Computed values

| crystal | symmetry | case | method | result |
|---|---|---|---|---|
| PtS$_2$Se$_2$Sn | #12 | - | r2SCAN+D3(BJ) | theoretical smallest direct gap 1.220 eV |
| Be$_2$Cd$_2$S$_3$Se | #160 | uniaxial [1$\bar{1}$00] strain of -0.5% | SOGGA11 | average volume per atom 20.8 Å³ per atom |
| HfNb5C3N3 | P3m1 | - | DFT (PBEsol) | bulk modulus K 310 GPa |
| InLu$_2$Zn | #123 | - | r2SCAN+rVV10+SOC | average volume per atom 22.1 Å³ per atom |